First-principles data

| Compound | Symmetry | Case | Functional | Remark | Result |
|---|---|---|---|---|---|
| homogeneous gas-phase protolytic reaction between SiH3N(CH3)2 and HI producing SiH3I and HN(CH3)2 | - | - | transition-state theory with Eckart tunneling on PW6B95-D3(BJ)//ωB97X-D3(BJ) | the same calculation in ωB97M-V missed its lab check on rates; overstated, as the saddle lies below the reactants | log10(k_∞/cm³ molecule⁻¹ s⁻¹) at 100 °C -11.5; log10(k_∞/cm³ molecule⁻¹ s⁻¹) at 200 °C -12.0; log10(k_∞/cm³ molecule⁻¹ s⁻¹) at 300 °C -12.3; log10(k_∞/cm³ molecule⁻¹ s⁻¹) at 400 °C -12.5 |
| t-HfO2 (101) slab in vacuum (P42/nmc, 6 cation layers) | - | indexed on a 3.6 × 3.6 × 5.2 Å cell, bare, doped with 1 La for Hf and 1 F for O per 45 Å² cell, dopants in the outermost cation layer | r2SCAN on r2SCAN+rVV10 geometries | the same calculation in r2SCAN+rVV10 missed its lab check; the doped film is only metastable; the doped film is only metastable with the dopants in the middle | segregation energy E_seg relative to the centre of the film (negative if favourable) -2.215 eV per La |
| TiN(111), with a full layer of O in the places of the next N, and H on one O in three | - | MoO2Br2 adsorbed, 0.93 nm² cell | transition-state theory on rev-vdW-DF2//r2SCAN+rVV10 | not checked against measurements; crowded by its periodic images; the adsorbed molecule is an ion | Arrhenius E_a for molecular desorption at 250 °C 0.98 eV; log10 of the first-order rate constant for molecular desorption in s⁻¹ at 150 °C 5.9; log10 of the first-order rate constant for molecular desorption in s⁻¹ at 250 °C 8.2; log10 of the first-order rate constant for molecular desorption in s⁻¹ at 350 °C 9.7; log10 of the first-order rate constant for molecular desorption in s⁻¹ at 450 °C 10.7 |
| CF3COOH on an unpassivated Ge(100) wafer surface, p(2×2) with buckled dimers | - | coverage 0.78 per nm², intact | ωB97M-V//r2SCAN+rVV10 | the same calculation in r2SCAN+rVV10 missed its lab check | E_ads (negative for stable adsorption) -1.06 eV |
| cubic boron nitride | - | N self-interstitial, charge -1, D2d symmetry | PBEsol at r2SCAN's lattice | - | length of the defect's N-N bond 1.311 angstrom |
| interfacial Si in the Ir(111)/Ti-TiN(111) coincidence interface (Ti-terminated TiN) | - | one solute atom per 1.02 nm², matched at 16:13 surface cells, rotated by 13.9°, TiN strained by 0.8% and 0.8% | RPBE | the same calculation in r2SCAN missed its lab check; an idealized interface, with no sites tried inside the TiN; the conductor would break within itself first | ΔW_sep per solute atom (Rice-Wang), solute on the Ir fracture surface, negative for embrittlement -0.78 eV |
| hexagonal aluminum nitride | P63mc | cleavage through a sheet of Be on Al sites in the (10-10) plane, wurtzite structure, 1.62 Be per nm² or 1 per 4 primitive cells of the plane, neutral cell, cut between atomic planes 1.79 Å apart, with Al and N outermost on both sides | r²SCAN | - | maximum local magnetic moment at a rigid opening of 0.25 Å 0.54 μ_B; maximum local magnetic moment at a rigid opening of 0.45 Å 0.55 μ_B; maximum local magnetic moment at a rigid opening of 0.65 Å 0.55 μ_B; maximum local magnetic moment at a rigid opening of 0.9 Å 0.55 μ_B; maximum local magnetic moment at a rigid opening of 1.4 Å 0.55 μ_B; maximum local magnetic moment at a rigid opening of 2.2 Å 0.55 μ_B |
| an isolated pair of neutral F and As atoms | - | lowest electronic state found, head-on collision, by centre-of-mass energy | scalar-relativistic r2SCAN | not checked against measurements | minimum approach distance at an energy of 1 eV 1.328 angstrom; minimum approach distance at an energy of 3 eV 1.282 angstrom; minimum approach distance at an energy of 10 eV 1.180 angstrom; minimum approach distance at an energy of 30 eV 1.034 angstrom; minimum approach distance at an energy of 100 eV 0.836 angstrom; minimum approach distance at an energy of 300 eV 0.626 angstrom |
| baddeleyite (zirconia) | - | complex of a vacancy on the O sublattice and a H interstitial, charge +1, on the O site with 3 Zr at 2.05 to 2.16 Å, atom: O with 4 Zr at 2.14 to 2.33 Å, 2.4 Å from the defect | HSE06 ΔSCF on r2SCAN geometries | such values missed their lab check; the H fills the vacancy | O 1s core-level shift relative to the same site in the perfect crystal 0.41 eV; ΔE_B(O 1s) relative to the perfect-crystal O site average 0.66 eV |
| 3L MoSe2 (AbA/BcB/AbA) | - | sites lettered from the bottom, anions in capitals, in an applied vertical field D/ε0, positive upward, atoms held fixed, steps are vacuum above minus below, without the applied field's own drop | rev-vdW-DF2 | not checked against measurements | step in electrostatic potential at an applied E-field of -2 V nm⁻¹ -3411.6 mV; step in electrostatic potential at an applied E-field of -1 V nm⁻¹ -1709.7 mV; step in electrostatic potential at an applied E-field of -0.4 V nm⁻¹ -683.9 mV; step in electrostatic potential at an applied E-field of 0 V nm⁻¹ 0.0 mV; step in electrostatic potential at an applied E-field of 0.4 V nm⁻¹ 683.9 mV; step in electrostatic potential at an applied E-field of 1 V nm⁻¹ 1709.7 mV |
| the reaction Ta((CH3)3CN)N* → TaN* + (CH3)3CN* on N-terminated ε-TaN(10-11) | - | - | optB88-vdW//rev-vdW-DF2 | this method puts whole depositions too far uphill | ΔE of reaction with adsorbates at infinite separation -0.24 eV |
| Ag(100) slab, initially bare, with Br surface coverage of 18.1 atoms per square nanometre | - | reaction 1/2 Br2(g) → Br(surface), 1.33 nm² cell | rev-vdW-DF2//r2SCAN+rVV10 | r2SCAN+rVV10 missed its lab check; a rebuilt layer, which a real surface needn't reach | average reaction energy from zero to this coverage -1.16 eV; interval-averaged reaction energy (coverage from 12.0/nm² to the current coverage) -1.03 eV |
| amorphous InGaZnO4 (a-InGaZnO4) | - | O atom (bonded to 1 In and 2 Ga; 3.85 Å from the defect) at interstitial H (charge +1; as a hydroxyl; nearest metals In at 2.5 Å, In at 2.7 Å, Ga at 2.7 Å, Ga at 2.9 Å and In at 3.1 Å) | r²SCAN | not checked against measurements; a learned potential made the glass; without the cell's charged background, about 0.2 eV higher per unit of positive charge; with the core hole its sign may differ | initial-state contribution to the O 1s binding energy shift from the average over O atoms in the defect-free film -0.04 eV; initial-state contribution to the O 1s binding energy shift, referenced to the same atom with no defect present 0.17 eV |
| surface reaction Al(CH3)3* + TiCl4* → Al(CH3)3Cl* + TiCl3* on the Al-terminated γ-TiAl(110) surface | - | - | harmonic transition-state theory on r2SCAN+rVV10//rev-vdW-DF2 | the same calculation in rev-vdW-DF2 missed its lab check on barriers; only an estimate, as no saddle converged; the slab's lower magnetic state isn't used; further bonds break past the saddle | log10 of the forward rate constant in s⁻¹ at 200 °C, per site at unit coverages -4.1; log10 of the forward rate constant in s⁻¹ at 300 °C, per site at unit coverages -1.3; log10 of the forward rate constant in s⁻¹ at 400 °C, per site at unit coverages 0.6 |
| Si3N4/Si(111) interface | - | Si atom (bonded to 4 Si at 2.31 to 2.39 Å; 1.4 Å into the Si from the interface) in a stack | PBEsol ΔSCF on HSE06 geometries | atoms' shifts narrowly missed their lab check; one small model of the interface; the frozen core made Si's shifts 12% too large in test molecules | Si 2p chemical shift from the average binding energy in the bulk-like region of the elemental Si -0.15 eV; Si 2p BE shift due to initial-state effects, relative to the average BE inside the Si -0.20 eV; Si 2p final-state shift vs. the mean BE inside the Si layer 0.05 eV |
| the aqueous cleavage of the Si-O bond of Si(OH)2-O in the ring Si(OH)2O(SiH2O)3 (a cluster model of SiO2) by HF | - | 3 further explicit waters, etchant at 1 mol/L, associative path | ωB97M-V/SMD//B3LYP-D4 | this method missed its lab check; the change with temperature is unreliable | activation free energy at 80 °C (largest rise from the reactants or any earlier minimum) 67.1 kJ mol⁻¹; base-10 logarithm of the per-bond Eyring rate in s⁻¹ at 80 °C and an etchant concentration of 1 mol L⁻¹ 2.9 |
| hexagonal molybdenum monocarbide | P-6m2 | vacancy-assisted Cu migration, on C's site, paired with a vacancy of C | r²SCAN | - | Q_B(Cu, TS) from Bader charge analysis -0.50 e; local magnetic moment on Cu in the transition state 0.0 μ_B; transition-state relaxation volume 10.6 Å³; shortest Cu–Mo separation in the transition-state geometry 2.30 angstrom; shortest Cu–C separation in the transition-state geometry 2.83 angstrom |
| free-standing (001) slab of monoclinic (P21/c) Hf0.5Zr0.5O2 with 2 cation layers | - | Hf and Zr in alternate planes, bare | HSE06 on r2SCAN+rVV10 geometries | not checked against measurements; it may have no barrier to the lower form; only metastable; the k-mesh can miss a band edge | bulk-based electron affinity of the surface with the higher vacuum level 2.69 eV; electron affinity measured from the bulk E_C to the lower of the two surface vacuum levels 2.61 eV |
| an adatom of Ni on free-standing monolayer 1T-SnS2 | - | - | r2SCAN+rVV10 | such values missed their lab check | E(2+/1+) - E_VBM -0.48 eV; E_CBM - E(2+/1+) 2.43 eV; vacuum-aligned ε(+2/+1) -7.59 eV; E(1+/0) - E_VBM 0.88 eV; E_CBM - E(1+/0) 1.08 eV; vacuum-aligned ε(+1/0) -6.24 eV |
| carbon–iodine neutral-atom pair in isolation | - | lowest electronic state found, the interaction energy over the bare nuclei's repulsion | scalar-relativistic r2SCAN | not checked against measurements | screening function at r = 0.2 Å 0.264; screening function at r = 0.25 Å 0.205; screening function at r = 0.3 Å 0.162; screening function at r = 0.35 Å 0.132; screening function at r = 0.4 Å 0.109; screening function at r = 0.45 Å 0.0910 |
| bare RuAl(110) surface | - | surface Ru atom (bonded to H, 6 Al and 4 Ru, and to C and Zn of the adsorbate; 0.2 Å above the adsorbate-free surface's top heavy atom; one of 2 alike) beside intact adsorbed ZnEt2, coverage 1.00 per nm² | r2SCAN+rVV10 | at best metastable, as a reacted form is lower | Ru–Zn bond length to the adsorbate 2.65 angstrom |
| P2 adsorbed on Si-terminated MnP-type RhSi(011) (axes b < a < c) | - | - | rev-vdW-DF2 | - | q_ads (Bader) -0.65 e; ΔWF on adsorption, 1.58 nm² per adsorbate 0.07 eV; upper end of the adsorbate's harmonic vibrational spectrum 366 cm^-1 |
| gaseous Rh(CO)(PMe3) | - | name: carbonyl(trimethylphosphine)rhodium | ωB97X-D3(BJ) | - | zero-point vibrational energy 3.343 eV |
| NO adsorbed on the Mo(110)(2×1)-O surface with O in threefold hollows at 1/2 ML | - | coverage 0.89 per nm², intact | rev-vdW-DF2 | not checked against measurements; a bond of the surface opens | E_ads (negative for stable adsorption) -2.98 eV |